When Ba<sub>4</sub>SbPO (space group I4mm) is calculated with r2SCAN and r2SCAN+rVV10, the electronic dielectric constant is 7.56, the ionic dielectric constant is 24.6, the optical index n is 2.75, the Δn is 0.050, the R (below E<sub>g</sub>) is 0.218 and the electronic part of the polarisability (α<sub>el</sub>) is 39.0 Å³ per formula unit.